{"formula": "monoclinic CuAg5Sn2Sb2", "sg": "Pm, No. 6", "xc": "r2SCAN meta-GGA", "density of states within about 0.4 eV of the Fermi energy [states/eV per atom]": 0.374, "highest Γ-point phonon frequency of the simulation cell [1/cm]": 170.6, "mixing enthalpy with respect to P21/m Ag3SnSb and P21/m Cu3SnSb [meV atom⁻¹]": 5.227}
{"formula": "monoclinic LaSbO4(001) surface", "sg": "C2/c, No. 15", "case": "4.1 Å slab", "xc": "HSE06 hybrid DFT", "surface formation energy [J/m²]": 0.7}
{"formula": "orthorhombic MgZn2Te3", "sg": "Cmc21, No. 36", "case": "neutral missing Mg atom (VMg), simulation box of 24 atoms", "xc": "DFT-LDA", "remark": "doubtful", "total magnetization of the cell [μ_B]": 0.307, "maximum local spin moment [μ_B]": 0.141}
{"formula": "monoclinic BaLaAgS3(010) surface", "sg": "P21/m, No. 11", "case": "8.5 Å slab", "xc": "HISS+SOC", "computed min. direct gap [eV]": 3.241}
{"formula": "orthorhombic ordered Cd0.2Hg0.8S0.2Se0.8(010) surface", "sg": "Imm2, No. 44", "case": "6.5 Å slab", "xc": "PET-OMat-S (machine-learned potential)", "surface formation energy [J/m²]": 0.2}
{"formula": "monoclinic KZrSe2F", "sg": "P21/m, No. 11", "case": "S-on-Se substitution (SSe) (5-fold site), substituted fraction x = 1/16", "xc": "GGA-PBEsol", "energy of substitution [eV]": -0.4}
{"formula": "tetragonal Rb2TaSCl5", "sg": "I4mm, No. 107", "case": "N-on-S substitution (NS), substituted fraction x = 1/4", "xc": "GW (G0W0@r2SCAN)", "remark": "doubtful", "computed max. energy gap near E_F [eV]": 2.843}
{"formula": "TiS2", "sg": "I41/amd", "case": "Se substituting for S, 1 in 32", "xc": "r2SCAN-L", "remark": "doubtful: it includes the strain energy of another functional's geometry", "energy of substitution [eV]": 0.4}
{"formula": "tetragonal CaBi2F8", "sg": "I4/mmm, No. 139", "xc": "GGA-PBEsol", "lowest q = 0 optical phonon frequency ν_opt (minus sign if imaginary) [1/cm]": 63.28}
{"formula": "Sr4Ni3PdSe8", "sg": "C2/m", "xc": "GGA-PBEsol", "ΔE_f [eV atom⁻¹]": -1.1}
{"formula": "ordered BiSbSe1.5Te1.5", "case": "S-on-Se substitution (SSe) (3-fold site) in a sheet, substituted fraction x = 1/6", "xc": "r2SCAN meta-GGA", "remark": "doubtful", "EA [eV]": 5.0}
{"formula": "SnGeTe3", "sg": "P-31m", "case": "neutral Sn-on-Ge antisite, 30-atom cell", "xc": "r2SCAN+rVV10", "average outward displacement of the defect's nearest neighbors [Å]": 0.149, "maximum host-atom displacement [Å]": 0.189}
{"formula": "trigonal BaInVF6", "sg": "P3m1, No. 156", "xc": "r2SCAN meta-GGA", "unit-cell edge length a [Å]": 5.806, "unit-cell parameter c [Å]": 4.631}
{"formula": "MgCu6Zn6", "sg": "P6/mmm", "case": "(10-11) surface, 7.6 Å film", "xc": "r2SCAN meta-GGA", "density of states within about 0.2 eV of the Fermi energy [states/eV per atom]": 0.354}
{"formula": "tetragonal Hf5Ru4Co(101) surface", "sg": "P4/mmm, No. 123", "case": "6.3 Å slab", "xc": "HSE06 hybrid DFT", "work function Φ [eV]": 3.5}
{"formula": "tetragonal CoIrPt2Si2", "sg": "P-4m2, No. 115", "xc": "HSE12", "computed bandgap energy [eV]": 0.0}
{"formula": "rhombohedral MgCd5ZnTe7", "sg": "R3m, No. 160", "case": "neutral missing Te atom (VTe) (site 7 of 7), 42-atom host supercell, chemical potentials taken from the elemental phases", "xc": "HSE06 hybrid DFT", "formation energy [eV]": 3.0}
{"formula": "Sr2Cu", "case": "(110) film, about 8 Å thick, with Pd for the outermost Cu", "xc": "EV93", "work function Φ [eV]": 2.3}
{"formula": "K4IrO4", "sg": "C2/m", "xc": "r2SCAN+D3(BJ)", "maximum local spin moment [μ_B]": 1.357}
{"formula": "trigonal SrMnTeO6", "sg": "P312, No. 149", "xc": "r2SCAN meta-GGA", "maximum local spin moment [μ_B]": 2.636}
{"formula": "Co2Si", "sg": "Pnma", "case": "Pt substituting for Co (site 1 of 2), 1 in 16", "xc": "GGA-PBEsol", "density of states within about 0.4 eV of the Fermi energy [states/eV per atom]": 0.944, "spin polarization near the Fermi level [%]": -7.21, "total magnetization of the cell [μ_B]": 4.304, "maximum local spin moment [μ_B]": 0.453}
{"formula": "monoclinic In2AlP3", "sg": "P21, No. 4", "case": "neutral missing Al atom (VAl), 24-atom host supercell, chemical potentials taken from the elemental phases", "xc": "BEEF-vdW", "remark": "doubtful: it includes the strain energy of another functional's geometry", "formation energy [eV]": 3.8}
{"formula": "SrCa2Zn3", "sg": "P4/mmm", "case": "(110) surface, 5.2 Å film", "xc": "r2SCAN meta-GGA", "density of states within about 0.2 eV of the Fermi energy [states/eV per atom]": 0.697}
{"formula": "tetragonal Ti3FeRh2(110) surface", "sg": "P4/mmm, No. 123", "case": "4.1 Å slab", "xc": "HISS", "remark": "doubtful: it includes the strain energy of another functional's geometry", "surface formation energy [J/m²]": 2.5}
{"formula": "orthorhombic Au6CuAl2(001) surface", "sg": "Fmmm, No. 69", "case": "6.2 Å slab", "xc": "r2SCAN meta-GGA", "surface formation energy [J/m²]": 1.1}
{"formula": "monoclinic LiBaGaP2(001) surface", "sg": "C2/m, No. 12", "case": "8.3 Å slab", "xc": "r2SCAN+D3(BJ)", "surface formation energy [J/m²]": 0.7}
{"formula": "trigonal RhCo(10-10) surface", "sg": "P-3m1, No. 164", "case": "4.5 Å slab", "xc": "GGA-PBEsol", "density of states within about 0.2 eV of the Fermi energy [states/eV per atom]": 1.430, "spin polarization near the Fermi level [%]": -24.34, "maximum local spin moment [μ_B]": 1.911}
{"formula": "NbRu2Pt", "sg": "P4/mmm", "xc": "r2SCAN meta-GGA", "unit-cell edge length a [Å]": 3.919, "unit-cell parameter c [Å]": 3.845}
{"formula": "tetragonal LaMn2Al2C", "sg": "P4/mmm, No. 123", "case": "neutral missing Al atom (VAl), simulation box of 24 atoms", "xc": "SCAN+rVV10", "remark": "doubtful: the result may owe much to the strain of another method's geometry", "density of states within about 0.4 eV of the Fermi energy [states/eV per atom]": 0.542, "spin polarization near the Fermi level [%]": 14.14, "total magnetization of the cell [μ_B]": 20.36, "maximum local spin moment [μ_B]": 2.971}
{"formula": "Ta3Nb3AsP5", "sg": "P1", "case": "neutral Ta vacancy (next to 4 As and 2 P), 48-atom cell, from the pure elements", "xc": "vdW-DF2", "remark": "doubtful: it includes the strain energy of another functional's geometry", "formation energy [eV]": 1.8}
{"formula": "tetragonal Nb5Mn4Ru", "sg": "P4/mmm, No. 123", "xc": "HSE06 hybrid DFT", "remark": "doubtful: it includes the strain energy of another functional's geometry", "ΔE_f [eV atom⁻¹]": 0.3}
{"formula": "orthorhombic K2LiGaAs2(110) surface", "sg": "Cmce, No. 64", "case": "14.4 Å slab", "xc": "PBEsol+D3(BJ)", "E_vac − E_VBM [eV]": 3.4}